DFT results

compound & case & method & remark & result \\
\hline
the gas-phase reaction AlH2(OSiMe3) → AlH + SiMe3(OH) & - & CCSD(T)//PBE0-D3(BJ) & not checked against measurements & H$_{TS}$ − H$_{reactants}$ at 298 K, single step 312.9 kJ mol⁻¹ \\
gas-phase reaction BiCl3 + H2O → BiCl2(OH) + HCl & - & ωB97M-V//PBE0-D3(BJ) in PySCF & not checked against measurements; the saddle lies below the separated products; the barrier from the reactants' complex may be much higher & apparent enthalpy barrier of the single step at 298 K, relative to infinitely separated reactants 36.6 kJ mol⁻¹ \\
gas-phase reaction GeH3(OH) → GeH2 + H2O & - & PBE0-D3(BJ) & not checked against measurements & H$_{TS}$ − H$_{reactants}$ at 298 K, single step 231.8 kJ mol⁻¹; ΔS^‡ for one step at 298 K, 1 bar 3 J/(mol K) \\
protolytic elimination of C$_{2}$H$_{6}$ from Al(C$_{2}$H$_{5}$)$_{3}$ + CH$_{3}$OH to form Al(C$_{2}$H$_{5}$)$_{2}$(CH$_{3}$O) in the gas phase & - & PBE0-D3(BJ)//ωB97X-D3(BJ) & the same calculation in ωB97M-V missed its lab check on activation energies & enthalpy of the singlet transition state relative to the separated reactants at 298 K -31.4 kJ mol⁻¹ \\
gas-phase abstraction reaction of H atoms with ScBr$_{3}$ to give ScBr$_{2}$ and HBr & - & PBE0-D3(BJ)//ωB97X-D3(BJ) & the same calculation in ωB97M-V missed its lab check on activation energies; the saddle lies below the separated products & activation enthalpy at 298 K relative to the separated reactants on the doublet surface 7.6 kJ mol⁻¹ \\
gas-phase reaction SnCl3(O2CH) → SnHCl3 + CO2 & - & ωB97M(2)//PBE0-D3(BJ) & not checked against measurements & H$_{TS}$ − H$_{reactants}$ at 298 K, single step 179.2 kJ mol⁻¹ \\
the gas-phase addition Ta((CH3)3CN)(N(CH3)2)3 + NH3 → Ta((CH3)3CNH)(N(CH3)2)3(NH2) & - & PW6B95-D3(BJ)//ωB97X-D3(BJ) & not checked against measurements & enthalpy of the singlet transition state relative to the separated reactants at 298 K 59.7 kJ mol⁻¹ \\
gas-phase reaction Cu(OEt) → CuH + MeCHO & - & PBE0-D3(BJ) & not checked against measurements & H$_{TS}$ − H$_{reactants}$ at 298 K, single step 99.4 kJ mol⁻¹; ΔS^‡ for one step at 298 K, 1 bar -7 J/(mol K) \\
gas-phase reaction W(NEtMe)6 → W(NHMe)(NEtMe)5 + C2H4 & - & PBE0-D3(BJ) & not checked against measurements & H$_{TS}$ − H$_{reactants}$ at 298 K, single step 269.5 kJ mol⁻¹; ΔS^‡ for one step at 298 K, 1 bar -18 J/(mol K) \\
gas-phase reaction CoCp(CO) + SiH3NHSiH3 → CoH(N(SiH3)2)Cp(CO) & second reactant: a molecular model of an imide bridge; surface modeled: silicon nitride & r²SCAN-D4//ωB97X-D3(BJ) & not checked against measurements & Δ‡H at 298 K (triplet PES, referenced to separated reactants) 94.3 kJ mol⁻¹ \\
insertion reaction SiBr$_{4}$ + SiCl$_{2}$ → SiBr$_{3}$SiBrCl$_{2}$ in the gas phase & - & ωB97M-V//ωB97X-D3(BJ) & this method missed its lab check on activation energies & enthalpy of the singlet transition state relative to the separated reactants at 298 K 44.7 kJ mol⁻¹ \\
the gas-phase reaction VCp2 + H2O → VCp(OH) + CpH & - & ωB97M-V//PBE0-D3(BJ) & not checked against measurements; the saddle lies below the separated products; the barrier from the reactants' complex may be much higher & apparent enthalpy barrier of the single step at 298 K, relative to infinitely separated reactants 111.9 kJ mol⁻¹; activation Gibbs energy ΔG‡ at 298 K and 1 bar for a single step, with separated reactants as the zero of energy 147 kJ mol⁻¹; activation Gibbs energy ΔG‡ at 500 K and 1 bar for a single step, with separated reactants as the zero of energy 172 kJ mol⁻¹; activation Gibbs energy ΔG‡ at 700 K and 1 bar for a single step, with separated reactants as the zero of energy 197 kJ mol⁻¹ \\
gas-phase reaction SnMe3(iPr) → SnHMe3 + propene & - & ωB97M(2)//PBE0-D3(BJ) & not checked against measurements & H$_{TS}$ − H$_{reactants}$ at 298 K, single step 335.6 kJ mol⁻¹ \\
gas-phase reaction PH3 + H2O → PH2(OH) + H2 & - & ωB97M-V//PBE0-D3(BJ) & not checked against measurements; the barrier from the reactants' complex may be much higher & apparent enthalpy barrier of the single step at 298 K, relative to infinitely separated reactants 271.4 kJ mol⁻¹; activation Gibbs energy ΔG‡ at 298 K and 1 bar for a single step, with separated reactants as the zero of energy 311 kJ mol⁻¹; activation Gibbs energy ΔG‡ at 500 K and 1 bar for a single step, with separated reactants as the zero of energy 339 kJ mol⁻¹; activation Gibbs energy ΔG‡ at 700 K and 1 bar for a single step, with separated reactants as the zero of energy 366 kJ mol⁻¹ \\
ligand redistribution MoCl$_{4}$(g) + SiH(CH$_{3}$)$_{3}$(g) → MoHCl$_{3}$(g) + SiCl(CH$_{3}$)$_{3}$(g) & - & PW6B95-D3(BJ)//ωB97X-D3(BJ) & not checked against measurements & Δ‡H at 298 K (triplet PES, referenced to separated reactants) 63.2 kJ mol⁻¹ \\
reaction SiF$_{4}$(g) + Si$_{2}$H$_{6}$(g) → SiH$_{3}$SiF$_{3}$(g) + SiH$_{3}$F(g) & - & CCSD(T)//ωB97X-D3(BJ) & not checked against measurements & enthalpy of the singlet transition state relative to the separated reactants at 298 K 257.6 kJ mol⁻¹ \\
gas-phase oxidative addition RhCp(CO) + H2O → RhHCp(OH)(CO) & - & CCSD(T)//ωB97X-D3(BJ) & the same calculation in ωB97M-V missed its lab check on activation energies; its basis overbinds saddles with such heavy atoms, so the barrier is probably too low & enthalpy of the singlet transition state relative to the separated reactants at 298 K 6.8 kJ mol⁻¹ \\
gas-phase reaction AlCl2(OEt) → AlCl2(OH) + C2H4 & - & PBE0-D3(BJ) & not checked against measurements & H$_{TS}$ − H$_{reactants}$ at 298 K, single step 256.1 kJ mol⁻¹; ΔS^‡ for one step at 298 K, 1 bar -2 J/(mol K) \\
the gas-phase reaction Cu(dmap)2 → CuH(dmap) + CH3N(CH3)CH2C(CH3)O & dmap: 1-dimethylamino-2-propoxide & r²SCAN-D4//PBE0-D3(BJ) & the same calculation in ωB97M-V missed its lab check on main-group barriers; the saddle lies below the separated products & transition-state enthalpy relative to reactants at 298 K, one step 133.2 kJ mol⁻¹ \\
gas-phase reaction Ti(OtBu)4 + HF → TiF(OtBu)3 + tBuOH & - & r²SCAN-D4//PBE0-D3(BJ) & not checked against measurements; the reactants first form a complex; the barrier from the reactants' complex may be much higher & apparent enthalpy barrier of the single step at 298 K, relative to infinitely separated reactants -35.1 kJ mol⁻¹ \\
the gas-phase reaction AlH3 → AlH + H2 & - & PBE0-D3(BJ) & not checked against measurements & H$_{TS}$ − H$_{reactants}$ at 298 K, single step 251.7 kJ mol⁻¹; ΔS^‡ for one step at 298 K, 1 bar 17 J/(mol K) \\
gas-phase reaction TeEt2 + HF → TeEtF + C2H6 & - & ωB97M(2)//PBE0-D3(BJ) & not checked against measurements; the barrier from the reactants' complex may be much higher & apparent enthalpy barrier of the single step at 298 K, relative to infinitely separated reactants 217.6 kJ mol⁻¹ \\
gas-phase reaction MoCl4(thf)2 + SiH4 → MoHCl3(thf)2 + SiH3Cl & thf: tetrahydrofuran & ωB97M-V//PBE0-D3(BJ) & not checked against measurements; oxidative addition wasn't searched & apparent enthalpy barrier of the single step at 298 K, relative to infinitely separated reactants 73.2 kJ mol⁻¹; activation Gibbs energy ΔG‡ at 298 K and 1 bar for a single step, with separated reactants as the zero of energy 116 kJ mol⁻¹; activation Gibbs energy ΔG‡ at 500 K and 1 bar for a single step, with separated reactants as the zero of energy 147 kJ mol⁻¹; activation Gibbs energy ΔG‡ at 700 K and 1 bar for a single step, with separated reactants as the zero of energy 178 kJ mol⁻¹ \\
ligand redistribution In(CH$_{3}$)$_{3}$(g) + SiH(CH$_{3}$)$_{3}$(g) → InH(CH$_{3}$)$_{2}$(g) + Si(CH$_{3}$)$_{4}$(g) & - & r²SCAN-D4//ωB97X-D3(BJ) & not checked against measurements & enthalpy of the singlet transition state relative to the separated reactants at 298 K 119.9 kJ mol⁻¹ \\